At the r2SCAN+rVV10 level, Ra2NpS4 (Pbam, #55) shows a volume per atom of 30.9 A^3/atom. According to DFT (r2SCAN), PdAg2Au6 (C2/m) has a Pd 4d partial density of states at the Fermi level per eV per Pd atom of 0.32, an Ag 4d partial density of states at the Fermi level per eV per Ag atom of 0.035 and an Au 5d partial density of states at the Fermi level per eV per Au atom of 0.080.